DFT results

Within r2SCAN+rVV10, SrGeAs2 (space group C2/c) is found to have an electron effective mass in a direction tilted 11 degrees from the a axis of 0.29 m₀, an effective electron mass in the b direction of 0.31 m₀ and an electron effective mass along a direction 11° from the reciprocal axis c* of 1.5 m₀.
Within r2SCAN, monoclinic CsInP2O7 (space group P2_1/c, monoclinic) is found to have an effective electron mass in the b direction of 0.45 m₀, an electron effective mass in a direction tilted 9 degrees from the a axis of 0.54 m₀ and an electron effective mass along a direction 9° from the reciprocal axis c* of 0.55 m₀.
orthorhombic Pu2SeS2 (space group Immm, orthorhombic) was studied in r2SCAN+rVV10, where its effective electron mass in the b direction equals 15 m₀, its c-axis electron effective mass equals 23 m₀ and its m_e* along a equals 23 m₀.
Within r2SCAN+U, tetragonal CeSmO2Cl2 (space group P4mm, tetragonal) is found to have an electron eff. mass (ab plane) of 1.5 m₀ and a c-axis electron effective mass of 5.6 m₀.
triclinic Li8Fe4O11 (space group P1, triclinic) was studied in r2SCAN+U, where its conduction-band effective mass at 8° to the b direction equals 10 m₀ and its electron effective mass at 6° from the normal to the bc plane equals 32 m₀.
orthorhombic TlCaBr3 (space group Cmcm, orthorhombic) was studied in r2SCAN+rVV10, where its m_e* along a equals 0.43 m₀, its effective electron mass in the b direction equals 0.51 m₀ and its c-axis electron effective mass equals 0.62 m₀.
Within r2SCAN+U, triclinic MgV2O4 (space group P1, triclinic) is found to have a conduction-band effective mass at 4° to the b direction of 7.3 m₀ and an electron effective mass at 10° from the normal to the bc plane of 33 m₀.
trigonal BaAgGaF6 (space group P312, trigonal) was studied in r2SCAN, where its electron eff. mass (ab plane) equals 0.56 m₀ and its c-axis electron effective mass equals 0.65 m₀.
rhombohedral CaSn(CO3)2 (space group R-3, rhombohedral) was studied in r2SCAN, where its electron eff. mass (ab plane) equals 0.96 m₀ and its c-axis electron effective mass equals 6.3 m₀.
Within r2SCAN, tetragonal Rb2PbP4O12 (space group I-4, tetragonal) is found to have an electron eff. mass (ab plane) of 2.5 m₀ and a c-axis electron effective mass of 1.2 m₀.
trigonal Mn2PS6 (space group P-31m, trigonal) was studied in r2SCAN+rVV10, where its electron eff. mass (ab plane) equals 0.88 m₀ and its c-axis electron effective mass equals 2.7 m₀.
monoclinic FePdTeO6 (space group C2, monoclinic) was studied in r2SCAN+U, where its electron effective mass m_e* at 4° from c equals 2.0 m₀, its electron effective mass at 4° from the normal to the bc plane equals 3.8 m₀ and its effective electron mass in the b direction equals 4.0 m₀.
Within r2SCAN+rVV10, orthorhombic Rb2PtS2 (space group Immm, orthorhombic) is found to have a m_e* along a of 0.43 m₀, an effective electron mass in the b direction of 0.95 m₀ and a c-axis electron effective mass of 11 m₀.
rhombohedral Rb2PbHgCl6 (space group R-3, rhombohedral) was studied in r2SCAN+rVV10, where its electron eff. mass (ab plane) equals 0.38 m₀ and its c-axis electron effective mass equals 0.48 m₀.
monoclinic V2O3(OH) (space group Pm, monoclinic) was studied in r2SCAN+U, where its m_e* at 21° from [101] equals 0.81 m₀, its effective electron mass in the b direction equals 3.2 m₀ and its m_e* at 17° from [10−1] equals 4.7 m₀.
rhombohedral FrK2Cu3As2 (space group R-3m, rhombohedral) was studied in r2SCAN+rVV10, where its electron eff. mass (ab plane) equals 0.33 m₀ and its c-axis electron effective mass equals 0.41 m₀.
rhombohedral Sr3BiRhO6 (space group R-3c, rhombohedral) was studied in r2SCAN, where its electron eff. mass (ab plane) equals 5.5 m₀ and its c-axis electron effective mass equals 4.9 m₀.
tetragonal SrBe2N2 (space group I4/mcm, tetragonal) was studied in r2SCAN, where its electron eff. mass (ab plane) equals 0.69 m₀ and its c-axis electron effective mass equals 0.24 m₀.
Cs2SiTe4 (space group C2/m) was studied in r2SCAN+rVV10, where its effective electron mass in the b direction equals 0.50 m₀, its electron effective mass m_e* at 5° from c equals 1.0 m₀ and its electron effective mass at 5° from the normal to the bc plane equals 2.5 m₀.
Within r2SCAN+U+rVV10, trigonal SrMn2Cl6 (space group P-31m, trigonal) is found to have an electron eff. mass (ab plane) of 3.1 m₀.
Within r2SCAN, rhombohedral LaAu3F12 (space group R-3c, rhombohedral) is found to have an electron eff. mass (ab plane) of 12 m₀ and a c-axis electron effective mass of 6.0 m₀.
orthorhombic Ag2SiSe3 (space group Cmc2_1, orthorhombic) was studied in r2SCAN+rVV10, where its c-axis electron effective mass equals 0.11 m₀, its effective electron mass in the b direction equals 0.20 m₀ and its m_e* along a equals 0.23 m₀.
Within r2SCAN, layered perovskite Li2La2Ti3O10 is found to have an electron eff. mass (ab plane) of 0.44 m₀.
monoclinic K3LaU2S6 (space group C2/m, monoclinic) was studied in r2SCAN+rVV10, where its effective electron mass in the b direction equals 0.25 m₀, its electron effective mass in a direction tilted 2 degrees from the a axis equals 0.28 m₀ and its electron effective mass along a direction 2° from the reciprocal axis c* equals 0.74 m₀.